Sr3Sn2O7 [Cmcm], Cu substituting for Sn, 1 in 4
functional: SevenNet-0 (machine-learned potential)
remark: doubtful: the cell's symmetry or starting geometry may have kept it from a lower structure
substitution energy E_sub: 5.1 eV

Ag3Au2, film with its surfaces parallel to the (0001) planes, about 12 Å thick ({111} on the underlying cubic axes), with Pd for the outermost Ag
functional: HSE06
calculated band gap: 0.0 eV

alpha-BaCu2S2, (001) slab, 20.4 Å film
functional: r2SCAN
calculated minimum vertical band gap: 1.165 eV
measured: bulk BaCu2S2 (α, Pnma): band gap 2.3 eV

Ba3ScTi2O9 [P-3m1], neutral O vacancy (next to 1 Sc and 1 Ti), 30-atom cell
functional: HSE06
remark: doubtful
M_tot per cell: 0.000 μB

AuAl [P63/mcm], (0001) surface, 7.1 Å film
functional: r2SCAN+SOC
surface energy per unit area: 1.1 J/m2

BiCa2Sb [R3m, rhombohedral], Bi_i[0], 32-atom cell, from the pure elements
functional: vdW-DF3-opt2
remark: doubtful: it includes the strain energy of another functional's geometry
formation energy: 0.5 eV

Hf2MoO6 [P-1], Fe substituting for Mo, 1 in 4
functional: PBEsol
M_tot per cell: 8 μB
highest spin moment of any atom: 3.416 μB

AuNb5Pd4 [P4/mmm, tetragonal], (110) slab, 7.9 Å film
functional: LDA
work function φ: 4.2 eV

Cu2InLu2 [P4/mbm, tetragonal]
functional: r2SCAN
D(E) averaged from about 0.2 eV below to about 0.2 eV above EF: 0.654 states/eV per atom

Bi3Pd2Sr2, film with its surfaces parallel to the (100) planes, about 11 Å thick (on the ordered crystal's own axes)
functional: HSE06
calculated band gap: 0.0 eV

Nb2Ni6Ta5, film with its surfaces parallel to the (10-11) planes, about 8 Å thick (on the ordered crystal's own axes)
functional: HSE06
calculated band gap: 0.0 eV

Cl5Fr2OW [I4mm, tetragonal], (100) slab, 7.1 Å film
functional: r2SCAN
work function φ: 4.4 eV

CaLa5 [P4/mmm], Zr substituting for Ca, 1 in 4
functional: r2SCAN+SOC
D(E) averaged from about 0.4 eV below to about 0.4 eV above EF: 1.424 states/eV per atom

InSe2Y [R-3m, rhombohedral], Ba_Y, 1 in 7
functional: MACE-MPA-0 (machine-learned potential)
substitution energy E_sub: 0.9 eV

BiGeY [Cmcm, orthorhombic], (001) slab, 12.4 Å film
functional: SevenNet-0 (machine-learned potential)
surface energy per unit area: 0.4 J/m2

HfO6PtSr2 [C2/m, monoclinic], Bi_Hf, 1 in 4
functional: r2SCAN
remark: doubtful
substitution energy E_sub: 9.2 eV

IrNi3 [P4/mmm, tetragonal], (110) slab, 9.2 Å film
functional: HSE06
calculated band gap: 0.0 eV

CaScZn4 [F-43m, cubic]
functional: LDA
D(E) averaged from about 0.4 eV below to about 0.4 eV above EF: 0.590 states/eV per atom

Al3La2Pt4Si [C222, orthorhombic], Cu_Pt (site 3 of 3), 1 in 12
functional: PBEsol
D(E) averaged from about 0.4 eV below to about 0.4 eV above EF: 0.575 states/eV per atom

As2Ga5InP4 [Pm, monoclinic], v_Ga[0] (site 3 of 5), 24-atom cell, from the pure elements
functional: vdW-DF-C09
remark: doubtful: it includes the strain energy of another functional's geometry
formation energy: 2.5 eV

Cd2S5SeZn4 [Cm, monoclinic], Cd_i[0], 36-atom cell, from the pure elements
functional: HSE06
formation energy: 3.6 eV

Br2Co [P-3m1, trigonal]
functional: LDA
highest spin moment of any atom: 2.401 μB
measured: ordered moment 2.86 μB (for Co, 4.2 K)

AlIn3O6 [P-6m2, hexagonal], (11-20) slab, 3.4 Å film
functional: r2SCAN+rVV10
calculated minimum vertical band gap: 2.125 eV

Zr6SnBi2 [P31m], neutral Zr vacancy (11-fold site), 27-atom cell, from the pure elements
functional: r2SCAN
formation energy: 1.9 eV

TaCoSi [F-43m], W substituting for Ta, 1 in 8
functional: TM
substitution energy E_sub: 1.7 eV

SrRh2SiGe [P4/nmm]
functional: r2SCAN
unit-cell parameter a: 4.246 Å
length of lattice vector c: 10.02 Å
density: 7.243 g/cc
mean nearest-neighbour distance: 2.614 Å
shortest interatomic contact: 2.432 Å

GaPdSc [P-6m2, hexagonal], v_Sc[0], 36-atom cell
functional: r2SCAN
average outward relaxation of the first-neighbor shell around the defect: -0.041 Å
maximum atomic displacement in the host lattice: 0.364 Å

SiSb2Te4 [R-3m], sheet, 1 layer
functional: LDA
remark: doubtful: it includes the strain energy of another functional's geometry
formation energy per atom: 0.0 eV atom⁻¹

Mg2SiSnSr [I4mm, tetragonal]
functional: LDA
lowest ω_opt(Γ) (< 0 if imaginary): 68.78 cm⁻¹

GeMg2O4 [Imma, orthorhombic], Ga_Ge, 1 in 4
functional: PBEsol
remark: doubtful: the moment doesn't fit the electron count, so bands are partly filled on this k-mesh
M_tot per cell: 0.516 μB
highest spin moment of any atom: 0.141 μB

Ag2Cu3F8 [C2/m, monoclinic], (110) slab, 10.2 Å film
functional: PBEsol+U
ionization energy: 6.8 eV

In5Ga2P3Sb4 [Cm], neutral In interstitial, 42-atom cell
functional: LDA
remark: doubtful
M_tot per cell: 0.112 μB
highest spin moment of any atom: 0.019 μB